First-principles data

Task: estimate the r²SCAN result for an O atom (bonded to 3 Zn; 3.71 Å from the defect) at interstitial H (charge +1; as a hydroxyl; nearest metals Zn at 2.4 Å, Zn at 2.5 Å, Zn at 2.6 Å, Zn at 3.2 Å and Zn at 3.2 Å) in amorphous Ga-Zn oxide (Ga:Zn = 1:2) (remark: such values missed their lab check; a learned potential made the glass).
Answer: quadrupole coupling C_Q of ¹⁷O 3.67 MHz and field-gradient asymmetry η 0.55

Task: estimate the r²SCAN result for an O atom (bonded to 1 In and 3 Zn; 3.03 Å from the defect) at an O vacancy holding one H (charge -1; as H on metal; the missing O was bonded to 1 In and 3 Zn; nearest metals Zn at 1.5 Å, Zn at 1.9 Å, In at 2.2 Å, Zn at 2.7 Å and Zn at 2.9 Å) in amorphous oxide of In and Zn in the atomic ratio 1:3 (remark: such values missed their lab check; a learned potential made the glass; it may ionize in a larger cell; metals trap two of the electrons, and in HSE06 such forms are almost never as stable as charge +1; the sign means little, as η is near 1).
Answer: quadrupole coupling C_Q of ¹⁷O -2.90 MHz and field-gradient asymmetry η 0.91

Task: estimate the LAK on r²SCAN geometries result for an O atom (bonded to 3 Ga; 3.25 Å from the defect) at an O vacancy (charge 0; the missing O was bonded to 3 Ga; nearest metals Ga at 1.5 Å, Ga at 1.6 Å, Ga at 2.3 Å, Ga at 3.4 Å and Ga at 3.4 Å) in amorphous oxide of Ga and Zn in the atomic ratio 5:1 (remark: such values missed their lab check; a learned potential made the glass).
Answer: quadrupole coupling C_Q of ¹⁷O 4.79 MHz

Q: What does LAK on r²SCAN geometries give for an O atom (bonded to 2 In and 2 Zn; 3.60 Å from the defect) at interstitial H (charge +1; as a hydroxyl; nearest metals Ga at 2.6 Å, In at 2.7 Å, In at 2.8 Å, In at 2.9 Å and Zn at 3.3 Å) in amorphous In-Ga-Zn-O (In:Ga:Zn = 5:1:6) (remark: such values missed their lab check; a learned potential made the glass; the sign means little, as η is near 1)?
A: The quadrupole coupling C_Q of ¹⁷O is -2.58 MHz.

Task: estimate the HSE06 on r²SCAN geometries result for an O atom (neighbours In at 2.12 Å (which has 5 O), Ga at 2.12 Å (5 O), In at 2.24 Å (5 O), In at 2.29 Å (6 O); 2.77 Å from the defect) at interstitial H (charge -1; as H on metal; nearest metals In at 1.8 Å, In at 2.6 Å, In at 2.9 Å, In at 3.0 Å and In at 3.1 Å) in amorphous In-Ga-Zn-O (In:Ga:Zn = 10:1:1) (remark: such values missed their lab check; a learned potential made the glass; the structure isn't a minimum in HSE06; usually not the lowest form at this charge).
Answer: quadrupole coupling C_Q of ¹⁷O 1.26 MHz and field-gradient asymmetry η 0.37

Task: estimate the r²SCAN result for an O atom (bonded to 1 In and 3 Zn; 3.53 Å from the defect) at an O vacancy (charge +2; the missing O was bonded to 2 In and 1 Zn; nearest metals In at 2.4 Å, Zn at 2.6 Å, In at 2.8 Å, In at 3.0 Å and In at 3.1 Å) in amorphous oxide of In and Zn in the atomic ratio 2:1 (remark: such values missed their lab check; a learned potential made the glass).
Answer: quadrupole coupling C_Q of ¹⁷O -1.24 MHz and field-gradient asymmetry η 0.29

Q: What does LAK on r²SCAN geometries give for an O atom (bonded to 4 In; 3.00 Å from the defect) at interstitial H (charge -1; as a hydroxyl; nearest metals Zn at 2.5 Å, Zn at 2.7 Å, In at 2.8 Å, In at 2.8 Å and In at 2.9 Å) in amorphous oxide of In and Zn in the atomic ratio 5:1 (remark: such values missed their lab check; a learned potential made the glass; it may ionize in a larger cell; metals trap two of the electrons, and in HSE06 such forms are almost never as stable as charge +1; the sign means little, as η is near 1)?
A: The quadrupole coupling C_Q of ¹⁷O is 1.91 MHz.

Task: estimate the LAK on r²SCAN geometries result for an O atom (bonded to 3 Ga; 2.87 Å from the defect) at an O vacancy holding two H (charge 0; as two H on metals; the missing O was bonded to 2 Ga and 1 Zn; nearest metals Ga at 2.0 Å, Zn at 2.0 Å, Ga at 2.3 Å, Ga at 3.2 Å and Ga at 3.2 Å) in amorphous oxide of Ga and Zn in the atomic ratio 2:1 (remark: such values missed their lab check; a learned potential made the glass).
Answer: quadrupole coupling C_Q of ¹⁷O 2.19 MHz

Task: estimate the LAK on r²SCAN geometries result for an O atom (bonded to 1 In and 2 Ga; 3.36 Å from the defect) at interstitial H (charge +1; as a hydroxyl; nearest metals In at 2.4 Å, In at 2.4 Å, In at 2.7 Å, Ga at 2.7 Å and Ga at 2.9 Å) in amorphous oxide of In and Ga in the atomic ratio 2:1 (remark: such values missed their lab check; a learned potential made the glass).
Answer: quadrupole coupling C_Q of ¹⁷O 5.17 MHz

Task: estimate the r²SCAN result for an O atom (bonded to 2 In and 1 Ga; 3.93 Å from the defect) at interstitial H (charge -1; as H on metal; nearest metals In at 1.8 Å, Ga at 2.9 Å, Ga at 3.0 Å, Ga at 3.2 Å and Ga at 3.3 Å) in amorphous oxide of In and Ga in the atomic ratio 1:1 (remark: such values missed their lab check; a learned potential made the glass; usually not the lowest form at this charge).
Answer: quadrupole coupling C_Q of ¹⁷O 2.69 MHz and field-gradient asymmetry η 0.55

Task: estimate the HSE06 on r²SCAN geometries result for an O atom (bonded to 2 Ga and 2 Zn; 3.73 Å from the defect) at interstitial H (charge -1; as H on metal; nearest metals Zn at 1.7 Å, Ga at 1.8 Å, Zn at 2.6 Å, Ga at 2.7 Å and Zn at 2.7 Å) in amorphous oxide of Ga and Zn in the atomic ratio 1:1 (remark: such values missed their lab check; a learned potential made the glass; usually not the lowest form at this charge).
Answer: quadrupole coupling C_Q of ¹⁷O 2.44 MHz

Q: What does r²SCAN give for an O atom (bonded to 2 In and 1 Ga; 3.16 Å from the defect) at two interstitial H from a split H2 (charge 0; as one H on metal and a hydroxyl; the metals nearest to either H are Zn at 1.6 Å, Ga at 2.4 Å, Zn at 2.5 Å, Ga at 2.6 Å and Zn at 2.7 Å) in amorphous InGaZnO4 of low density (5.53 g/cm³) (remark: such values missed their lab check; a learned potential made the glass)?
A: The quadrupole coupling C_Q of ¹⁷O is 5.36 MHz and the field-gradient asymmetry η is 0.54.

Task: estimate the HSE06 on r²SCAN geometries result for an O atom (bonded to 3 Ga; 3.97 Å from the defect) at an O vacancy with two H 4.2 and 7.2 Å away (charge +2; as one H on metal and a hydroxyl; the missing O was bonded to 3 Ga; the metals nearest to the vacant site are Ga at 1.9 Å, Ga at 2.2 Å, Ga at 2.3 Å, Ga at 3.0 Å and Ga at 3.0 Å) in amorphous In-Ga oxide (In:Ga = 1:5) (remark: such values missed their lab check; a learned potential made the glass).
Answer: quadrupole coupling C_Q of ¹⁷O 3.34 MHz

Q: What does r²SCAN give for an O atom (bonded to 1 In and 3 Zn; 3.69 Å from the defect) at two interstitial H from a split H2 (charge 0; as one H on metal and a hydroxyl; the metals nearest to either H are Zn at 1.6 Å, Zn at 2.4 Å, Zn at 2.5 Å, In at 2.6 Å and In at 2.7 Å) in amorphous oxide of In and Zn in the atomic ratio 1:5 (remark: such values missed their lab check; a learned potential made the glass; includes a lasting rearrangement of the glass)?
A: The quadrupole coupling C_Q of ¹⁷O is 4.16 MHz and the field-gradient asymmetry η is 0.58.

Task: estimate the LAK on r²SCAN geometries result for an O atom (bonded to 2 In and 1 Ga at 1.82 to 2.12 Å) in amorphous In-Ga-Zn-O (In:Ga:Zn = 1:4:1) (pristine, quenched model 8) (remark: such values missed their lab check; a learned potential made the glass).
Answer: quadrupole coupling C_Q of ¹⁷O 4.67 MHz

Task: estimate the r²SCAN with semicore states result for an O atom (bonded to 2 In and 2 Zn at 2.01 to 2.18 Å) in amorphous In-Ga-Zn-O (In:Ga:Zn = 5:1:3) (pristine, quenched model 5) (remark: such values missed their lab check; a learned potential made the glass).
Answer: quadrupole coupling C_Q of ¹⁷O 1.87 MHz

Task: estimate the HSE06 on r²SCAN geometries result for an O atom (of a hydroxyl; neighbours In at 2.14 Å (which has 5 O), In at 2.20 Å (6 O); H at 1.001 Å; 1.0 Å from the defect) at interstitial H (charge -1; as a hydroxyl; nearest metals Ga at 2.3 Å, In at 2.3 Å, In at 2.6 Å, In at 2.9 Å and Ga at 2.9 Å) in amorphous In-Ga-Zn-O (In:Ga:Zn = 3:2:1) (remark: such values missed their lab check; a learned potential made the glass; it may ionize in a larger cell; metals trap two of the electrons, and in HSE06 such forms are almost never as stable as charge +1).
Answer: quadrupole coupling C_Q of ¹⁷O 5.36 MHz and field-gradient asymmetry η 0.21

Q: What does r²SCAN give for an O atom (bonded to 1 In, 1 Ga and 1 Zn; to 1 In, 1 Ga and 2 Zn without the defect; 3.16 Å from the defect) at interstitial H (charge -1; as H on metal; nearest metals Ga at 1.7 Å, In at 1.9 Å, In at 2.3 Å, Zn at 3.2 Å and Ga at 3.5 Å) in amorphous In-Ga-Zn-O (In:Ga:Zn = 3:1:2) (remark: such values missed their lab check; a learned potential made the glass; usually not the lowest form at this charge; the sign means little, as η is near 1)?
A: The quadrupole coupling C_Q of ¹⁷O is 4.45 MHz and the field-gradient asymmetry η is 0.90.

Task: estimate the LAK on r²SCAN geometries result for an O atom (bonded to 3 In and 1 Ga; 3.09 Å from the defect) at an O vacancy with one H 3.6 Å away (charge -1; as H on metal; the missing O was bonded to 3 In and 1 Ga; the metals nearest to the vacant site are Ga at 1.3 Å, In at 1.7 Å, In at 2.6 Å, In at 2.6 Å and In at 3.7 Å) in amorphous In-Ga oxide (In:Ga = 3:1) (remark: such values missed their lab check; a learned potential made the glass; metals trap two of the electrons, and in HSE06 such forms are almost never as stable as charge +1).
Answer: quadrupole coupling C_Q of ¹⁷O -2.69 MHz

Q: What does HSE06 on r²SCAN geometries give for an O atom (bonded to 2 In and 1 Ga; to 1 In and 1 Ga without the defect; 3.63 Å from the defect) at an O vacancy (charge 0; the missing O was bonded to 4 In; nearest metals In at 1.8 Å, In at 1.9 Å, In at 2.3 Å, In at 2.8 Å and Zn at 3.8 Å) in amorphous In-Ga-Zn-O (In:Ga:Zn = 3:1:1) (remark: such values missed their lab check; a learned potential made the glass; the structure isn't a minimum in HSE06; includes a lasting rearrangement of the glass)?
A: The quadrupole coupling C_Q of ¹⁷O is 5.31 MHz.

Q: What does r²SCAN give for an O atom (bonded to 1 Ga and 3 Zn; 3.77 Å from the defect) at interstitial H (charge +1; as a hydroxyl; nearest metals Ga at 2.4 Å, Ga at 2.5 Å, Zn at 2.8 Å, In at 3.4 Å and Zn at 3.5 Å) in amorphous In-Ga-Zn-O (In:Ga:Zn = 1:3:6) (remark: such values missed their lab check; a learned potential made the glass)?
A: The quadrupole coupling C_Q of ¹⁷O is 2.71 MHz and the field-gradient asymmetry η is 0.85.

Task: estimate the LAK on r²SCAN geometries result for an O atom (neighbours Ga at 1.89 Å (which has 4 O), Zn at 1.97 Å (4 O), Zn at 2.01 Å (4 O), In at 2.25 Å (6 O); 3.89 Å from the defect) at an O vacancy (charge +2; the missing O was bonded to 1 In, 1 Ga and 1 Zn; nearest metals Zn at 2.7 Å, Zn at 2.7 Å, Ga at 2.8 Å, In at 3.1 Å and Ga at 3.6 Å) in amorphous In-Ga-Zn-O (In:Ga:Zn = 2:1:2) (remark: such values missed their lab check; a learned potential made the glass; includes a lasting rearrangement of the glass; the sign means little, as η is near 1).
Answer: quadrupole coupling C_Q of ¹⁷O 1.71 MHz and field-gradient asymmetry η 0.97

Q: What does LAK on r²SCAN geometries give for an O atom (bonded to 3 In; 3.27 Å from the defect) (the lower in coupling of 2 such) at interstitial H (charge -1; as a hydroxyl; nearest metals In at 2.7 Å, In at 2.8 Å, In at 2.9 Å, In at 3.2 Å and In at 3.7 Å) in In2O3 with an amorphous structure (remark: such values missed their lab check; a learned potential made the glass; metals trap two of the electrons, and in HSE06 such forms are almost never as stable as charge +1)?
A: The quadrupole coupling C_Q of ¹⁷O is 5.70 MHz.

Q: What does r²SCAN give for an O atom (bonded to 1 In, 1 Ga and 2 Zn; 3.09 Å from the defect) at interstitial H (charge -1; as a hydroxyl; nearest metals Zn at 2.5 Å, Zn at 2.6 Å, In at 2.8 Å, Ga at 3.0 Å and In at 3.2 Å) in amorphous In-Ga-Zn-O (In:Ga:Zn = 2:1:3) (remark: such values missed their lab check; a learned potential made the glass; it may ionize in a larger cell; metals trap two of the electrons, and in HSE06 such forms are almost never as stable as charge +1; includes a lasting rearrangement of the glass; the sign means little, as η is near 1)?
A: The quadrupole coupling C_Q of ¹⁷O is -2.11 MHz and the field-gradient asymmetry η is 0.92.

Task: estimate the r²SCAN with semicore states result for an O atom (bonded to 2 In and 2 Zn at 1.90 to 2.31 Å) in amorphous In-Zn oxide (In:Zn = 1:2) (defect-free, quenched sample 6) (remark: such values missed their lab check; a learned potential made the glass).
Answer: quadrupole coupling C_Q of ¹⁷O -2.12 MHz

Q: What does r²SCAN give for an O atom (bonded to 2 In and 2 Zn; 3.09 Å from the defect) at interstitial H (charge -1; as a hydroxyl; nearest metals Zn at 2.5 Å, Zn at 2.5 Å, Ga at 2.6 Å, Ga at 2.6 Å and Ga at 2.9 Å) in amorphous In-Ga-Zn-O (In:Ga:Zn = 1:2:1) (remark: such values missed their lab check; a learned potential made the glass; metals trap two of the electrons, and in HSE06 such forms are almost never as stable as charge +1; includes a lasting rearrangement of the glass)?
A: The quadrupole coupling C_Q of ¹⁷O is 3.55 MHz and the field-gradient asymmetry η is 0.56.

Q: What does HSE06 on r²SCAN geometries give for an O atom (neighbours Ga at 1.85 Å (which has 3 O), Zn at 1.93 Å (5 O), In at 2.07 Å (5 O); 2.33 Å from the defect) at an O vacancy (charge 0; the missing O was bonded to 1 In and 2 Ga; nearest metals Ga at 1.1 Å, Ga at 1.7 Å, In at 2.6 Å, In at 3.0 Å and Zn at 3.3 Å) in amorphous In-Ga-Zn-O (In:Ga:Zn = 2:1:1) (remark: such values missed their lab check; a learned potential made the glass; the sign means little, as η is near 1)?
A: The quadrupole coupling C_Q of ¹⁷O is -2.33 MHz and the field-gradient asymmetry η is 0.95.

Task: estimate the LAK on r²SCAN geometries result for an O atom (bonded to 3 Ga at 1.86 to 2.03 Å) in Ga2O3 with an amorphous structure (pristine, quenched model 6) (remark: such values missed their lab check; a learned potential made the glass).
Answer: quadrupole coupling C_Q of ¹⁷O 3.70 MHz

Q: What does HSE06 on r²SCAN geometries give for an O atom (bonded to 3 In and 1 Zn; 3.57 Å from the defect) at an O vacancy (charge 0; the missing O was bonded to 2 In and 1 Ga; nearest metals Ga at 1.6 Å, In at 1.8 Å, In at 2.5 Å, In at 3.3 Å and In at 3.5 Å) in amorphous In-Ga-Zn-O (In:Ga:Zn = 4:1:1) (remark: such values missed their lab check; a learned potential made the glass)?
A: The quadrupole coupling C_Q of ¹⁷O is 1.13 MHz.

Task: estimate the LAK on r²SCAN geometries result for an O atom (bonded to 1 Ga and 3 Zn at 1.90 to 2.05 Å) in amorphous oxide of Ga and Zn in the atomic ratio 1:5 (pristine, quenched model 5) (remark: such values missed their lab check; a learned potential made the glass).
Answer: quadrupole coupling C_Q of ¹⁷O -1.61 MHz

Q: What does HSE06 on r²SCAN geometries give for an O atom (bonded to 1 In and 2 Ga; to 1 In and 3 Ga without the defect; 2.09 Å from the defect) at an O vacancy (charge +2; the missing O was bonded to 1 In and 2 Ga; nearest metals Ga at 2.1 Å, In at 2.1 Å, Ga at 2.2 Å, Ga at 2.6 Å and Ga at 3.4 Å) in amorphous In-Ga oxide (In:Ga = 1:2) (remark: such values missed their lab check; a learned potential made the glass)?
A: The quadrupole coupling C_Q of ¹⁷O is 5.87 MHz.

Task: estimate the r²SCAN result for an O atom (of a hydroxyl; neighbours In at 2.20 Å (which has 6 O), In at 2.24 Å (5 O), In at 2.26 Å (5 O); H at 0.980 Å; 0.98 Å from the defect) at interstitial H (charge +1; as a hydroxyl; nearest metals Zn at 2.5 Å, Ga at 2.6 Å, In at 2.6 Å, In at 2.7 Å and In at 2.7 Å) in amorphous In-Ga-Zn-O (In:Ga:Zn = 2:3:1) (remark: such values missed their lab check; a learned potential made the glass).
Answer: quadrupole coupling C_Q of ¹⁷O -5.28 MHz and field-gradient asymmetry η 0.21